O vacancy in the interfacial region between Al2O3 and the As-terminated In0.5Ga0.5As(001) substrate, depth 5.2 Å into a-Al2O3 above interface 1, the upper In0.5Ga0.5As(001) face with As termination, bonded to 3 Al / HSE (remark: one site in one model; one charge is only metastable; the glass itself may hold the carrier; not converged with the cell's size; a lower structure may be missing; this method missed its lab check) / E_t − E_v (+2/0), a-Al2O3 4.78 eV / E_CBM(a-Al2O3) − ε(+2/0) 0.65 eV